DFT results

HSE06 run on Rb2K2AuBr2Cl (space group P2/m) finished: electron effective mass = 0.67 mₑ
AK13 run on Cu2BaGeS4 (space group I-42m) finished: electron effective mass = 0.36 mₑ
mTASK run on ZnCd5S3Te3 (space group Cm) finished: electron effective mass = 0.18 mₑ
HSE06+D3 run on γ-N, at 2 GPa finished: electron effective mass = 0.98 mₑ
MS-PBEl run on C7H5IO2 (space group P2_1) finished: electron effective mass = 4.38 mₑ
vdW-DF-C09 run on α-alane (AlH3), at 20 GPa finished: electron effective mass = 0.35 mₑ
LDA run on C4O2S4 (space group P2_1/c), at 1.5 GPa finished: electron effective mass = 1.93 mₑ
r²SCAN run on Ga2B4As3Sb3 (space group P3m1) finished: electron effective mass = 0.16 mₑ
r²SCAN run on CoLi5SeO2 (space group P4/mmm) finished: electron effective mass = 0.41 mₑ
LDA run on Ga2Zn3CdAg2S8 (space group P1), at 2 GPa finished: electron effective mass = 0.15 mₑ
r²SCAN run on keatite (SiO2), +1.5% uniaxial strain along [001] finished: electron effective mass = 0.53 mₑ; vs experimental value: SiO2 (amorphous): electron mass 0.5 m_e (film, tunnelling effective mass, thermally grown thin oxide, Fowler-Nordheim tunnelling)
GGA-PBEsol run on ScLaO2Se (space group Cmcm) finished: electron effective mass = 0.52 mₑ
LDA+U run on TiSrP2O8 (space group P-3m1) finished: electron effective mass = 1.04 mₑ
WC run on La2RbCsO4 (space group P-6m2) finished: electron effective mass = 0.64 mₑ
HSE06 run on α-CaF2 finished: electron effective mass = 0.55 mₑ
LDA run on brookite TiO2 (space group Pbca), +2.25% shear strain between [010] and [001] finished: electron effective mass = 1.30 mₑ; vs experimental value: unstrained TiO2 (anatase, I41/amd): electron mass 1 m_e (smallest effective mass, slightly oxygen-deficient)
rVV10 run on C2N2Te3 (space group Pnma), at 1 GPa finished: electron effective mass = 0.60 mₑ
mBEEF run on BeO (space group P4_2/mnm) finished: electron effective mass = 0.59 mₑ
r2SCAN+rVV10 run on Sn2Ge2SeTe3 (space group Pm) finished: electron effective mass = 0.20 mₑ
AM05 run on higher manganese silicide Mn4Si7, +1.6% uniaxial strain along [001] (remark: doubtful) finished: electron effective mass = 5.11 mₑ
r²SCAN run on BeCd3S2Te2 (space group Pmm2) finished: electron effective mass = 0.15 mₑ
HSE06 run on MnLi2SiTe4 (space group I-42m), on the lattice of MgLi2SiTe4 finished: electron effective mass = 0.83 mₑ
LDA run on C18H8B2N4O4 (space group P-1), at 2 GPa (remark: doubtful) finished: electron effective mass = 2.12 mₑ
r²SCAN run on GaCd2CuS4 (space group I-42m) finished: electron effective mass = 0.15 mₑ
rSCAN run on Mg2BaP2O8 (space group P-3), -1% biaxial strain in the (0001) plane finished: electron effective mass = 0.52 mₑ
r²SCAN run on ZrBi2SnO6 (space group R3) finished: electron effective mass = 0.64 mₑ
HSE06 run on Pb2CN2Cl2 (space group C2/m) finished: electron effective mass = 0.66 mₑ
LAK run on 3R-AlCuO2 finished: electron effective mass = 0.71 mₑ
TASK run on BSb (space group P4_2/mnm), +3.6% shear strain between [110] and [001] (remark: doubtful) finished: electron effective mass = 0.36 mₑ
SOGGA11 run on C8H8BrNSe2 (space group P2_1), at 2 GPa finished: electron effective mass = 2.28 mₑ
GGA-PBEsol run on Ga2SeTe2 (space group Imm2) (remark: doubtful) finished: electron effective mass = 0.27 mₑ
GGA-PBEsol run on GeTiO4 (space group C2) (remark: doubtful) finished: electron effective mass = 3.35 mₑ